Computed values

We ran B2GP-PLYP-D3(BJ)//ωB97X-D3(BJ) on electron-impact ion-pair formation from gas-phase IrH3 giving IrH2⁺ and H⁻ (remark: not checked against measurements) and found that its thermochemical reaction threshold ΔE(0 K) is 11.42 eV. We ran RPBE ΔSCF on r²SCAN+rVV10 geometries on a surface Ru atom (bonded to H and 9 Ru, and to N of the adsorbate; level with the adsorbate-free surface's top heavy atom) beside reacted Co(CO)3(NO) (turned into C3HCoNO4 (with H from the slab, on H and Ru)) on Ru(0001) slab with H adatoms in threefold fcc sites at full monolayer coverage (areal coverage of 0.99 per square nanometer) (remark: its lab check passed, but had no case like this; other products may be lower) and found that its BE(Ru 3d5/2) relative to the Fermi edge with single-line experimental calibration is 280.00 eV and its Ru 3d5/2 binding energy shift relative to the substrate peak is 0.01 eV. When Cu on Ni's site in NiAl in Pm-3m (rich limits set by the pure elements or spontaneous vacancies, ignoring other compounds) is calculated with RPBE on r²SCAN geometries (remark: not checked against measurements), the heat of solution of bulk copper at the Ni-rich limit is 0.76 eV and the heat of solution of bulk copper at the Al-rich limit is -0.28 eV. When the Pt(111)/wz-Al0.67Sc0.33N(0001)/Pt(111) heterostructure under short-circuit conditions (monodomain ferroelectric 16 cation layers thick, fcc Pt strained to be commensurate with it, less abundant cation ordered into zigzag chains, sharp interfaces) is calculated with TASK on r²SCAN+rVV10 geometries (remark: the same calculation in HSE06 missed its lab check), the φBn at the interface where P points from the electrode into the film is 2.35 eV, the electron barrier height for polarization directed toward the interface is 2.70 eV, the hole Schottky barrier height with polarization pointing away from the interface is 1.60 eV and the hole barrier height for polarization directed toward the interface is 1.26 eV. When an antiparallel bilayer of MoSe2 in AbA CbC stacking (stacking order: bottom → top, anions: uppercase) is calculated with LDA (remark: not checked against measurements), the valence-band maximum (VBM) vs. vacuum above the slab is -5.408 eV and the CBM energy referenced to the top-surface vacuum level is -4.167 eV. When the reaction Ir(EtCp)(chd)(g) + 3/16 chd(g) → Ir(s) + cyclo[C(CHCH3)CHCHCHCH](g) + C6H6(g) + 9/8 CH4(g) (chd: 1,3-cyclohexadiene) is calculated with ωB97M(2) with measured sublimation enthalpies (remark: the same calculation in ωB97M-V missed its lab check), the ΔH_rxn(298 K) is 0.47 eV. When an Al atom (in AlClHO; bonded to O and Cl, and to 3 O of the surface) of the adsorbed product of the step O-AlCl2* + H2O → O-AlCl(OH)* + HCl (earlier: AlCl3 monomer binds at O-H and loses Cl as HCl) on hydroxyl-covered (0001) face of alpha-Al2O3 bearing 15.3 bridged OH groups per square nanometre (areal coverage of 0.73 per square nanometer) is calculated with HSE06 ΔSCF on r²SCAN+rVV10 geometries (remark: its lab check passed, but had no case like this; its calibration, in a metal, may not carry over; the product may have lower forms), the Al 2p3/2 XPS peak position on a binding-energy scale zeroed at the adsorbate-free surface's vacuum level and calibrated with one measured line is 78.16 eV. We ran ωB97X-D3(BJ) on the transition state for the gas-phase protolysis reaction SiHCl3 + (CH3)3CNH2 → SiCl3NHC(CH3)3 + H2 (along the singlet reaction coordinate) and found that its d(Si–H) of the breaking bond is 1.79 Å, its Mayer bond index of the breaking Si···H bond is 0.50, its d(H–N) of the breaking bond is 1.30 Å, its Mayer bond index of the breaking H···N bond is 0.36, its bond-forming Si···N distance is 1.83 Å and its Mayer bond order of the forming Si-N bond is 0.87. When the 102 O atoms in amorphous multicomponent oxide with In, Ga and Zn cations in a mole ratio of 4:1:1 (pristine, quenched model 3) is calculated with HSE06 on r²SCAN geometries (remark: such values missed their lab check; a learned potential made the glass), the mean abs(C_Q) of O-17 over all sites is 3.41 MHz, the mean absolute ¹⁷O C_Q of the 34 OM3 sites (M = metal) is 5.00 MHz and the mean absolute ¹⁷O C_Q of the 67 OM4 sites (M = metal) is 2.63 MHz. When the gas-phase dissociative electron attachment e⁻ + InMe(NiPr2) → In(NiPr2)⁻ + CH3 is calculated with B2GP-PLYP-D3(BJ)//ωB97X-D3(BJ) (remark: not checked against measurements), the thermochemical reaction threshold ΔE(0 K) is 0.59 eV. We ran PBEsol on HSE06 geometries on the mean line of the regular O atoms inside the amorphous SiO2 on the channel's upper face in a stack of Hf0.5Zr0.5O2/SiO2 on Si(001) (remark: one small model of the interface) and found that its spread (standard deviation) of initial-state 1s core-level shifts among oxygen atoms is 0.16 eV. When interstitial H in amorphous In-Ga-Zn oxide (In:Ga:Zn = 2:2:1) (Fermi level at the conduction band minimum, against ½H2) is calculated with HSE06 (remark: a learned potential made the glass; the activation energy is too high, to judge by measurements), the standard deviation over samples of the lowest formation energy plus long-range migration barrier, charge +1 is 0.10 eV. We ran HISS on Ge at the Zr position (Ge_{Zr}) in monoclinic zirconia (spin magnetic moments of 1 and 0 μB in charge states -1 and -2, respectively) (remark: one charge is never the lowest (negative U); such values missed their lab check) and found that its Franck–Condon relaxation energy in charge state -1 after a vertical transition from charge state -2 is 1.29 eV, its mean number of phonons emitted (Huang–Rhys factor) on relaxing in charge state -1 from the charge -2 geometry is 23, its accepting-mode phonon energy ħΩ for charge state -1, along the -1/-2 configuration coordinate is 52 meV, its Franck–Condon relaxation energy in charge state -2 after a vertical transition from charge state -1 is 1.24 eV, its mean number of phonons emitted (Huang–Rhys factor) on relaxing in charge state -2 from the charge -1 geometry is 24 and its accepting-mode phonon energy ħΩ for charge state -2, along the -1/-2 configuration coordinate is 47 meV. When a-InGaZnO (In:Ga:Zn = 2:1:2) with one O atom replaced by N (EF at CBM, vs. ½N2 and ½O2, original O-site coordination: 1 Zn (2.01 Å) + 3 In (2.08, 2.19, 2.24 Å)) is calculated with r²SCAN (remark: a learned potential made the glass; not checked against measurements, and a related check on crystals missed; one site in one model), the defect formation energy, q = +1 is 5.13 eV and the defect formation energy, q = -1 is 3.98 eV. We ran PBEsol + Landauer transport on the Σ25 (430)[001] symmetric tilt grain boundary in CsCl-type IrAl (remark: the same calculation in r2SCAN missed its lab check on pure metals' clean boundaries; a lower structure may exist; may not be converged) and found that its RA product is 4.24 fΩ m², its average electron reflection coefficient is 58.0 % and its conductance per area from the Landauer formula is 0.1368 ×10¹⁵ S/m². When the reaction O-H* + SiMe3(NMe2) → O-SiMe3* + HNMe2 (SiMe3(NMe2) = (dimethylamino)trimethylsilane) on amorphous Si2N2O with surface coverages of 1.7 nm⁻² for NH2, 3.4 nm⁻² for OH and 3.4 nm⁻² for NH (1.18 nm² surface unit cell, gas-phase pressure of 10 Pa) is calculated with transition-state theory on r²SCAN+rVV10 (remark: this method missed its lab check on sticking probabilities; its edge-sharing tetrahedra may be unusually reactive; one patch of a glass that a learned potential made; the slab has a lower form), the log10(net TOF / s⁻¹) at 150 °C, without competing reactions is -0.6, the log10(net TOF / s⁻¹) at 250 °C, without competing reactions is -1.0, the log10(net TOF / s⁻¹) at 350 °C, without competing reactions is -1.3 and the log10(net TOF / s⁻¹) at 450 °C, without competing reactions is -1.4.